Q: What does r²SCAN give for one O atom captured by the Zr monovacancy in orthorhombic zirconium disilicide in Cmcm, #63 (remark: not checked against measurements)?
A: The log10 of the vacancy concentration per host atom required to trap 50% of the O at 100 °C is -9.9, the log10 of the vacancy concentration per host atom required to trap 50% of the O at 400 °C is -5.8 and the log10 of the vacancy concentration per host atom required to trap 50% of the O at 800 °C is -4.0.